F-terminated amorphous Al2O3 (7.2 F nm⁻²), reaction [C6H7N]* + MoO2Cl2 → [C6H7N]·MoO2Cl2 at a full inhibitor layer of aniline (bound by aniline → aniline*; 0.9 per nm²), 1.11 nm² supercell by r²SCAN+rVV10 (remark: one patch of a glass that a learned potential made; the slab has a lower form) -> Bader charge of the reacting Al atom at the transition state 2.59 e, Bader charge of the reacting N atom at the transition state -1.27 e, Bader charge of the reacting Mo atom at the transition state 2.48 e